* tetragonal Cu₄Mn₄SrAs₄ in No. 87: PBE net magnetization 0.0 μB/atom
* cubic GaMn in No. 198: PBEsol net magnetization 1.0 μB/atom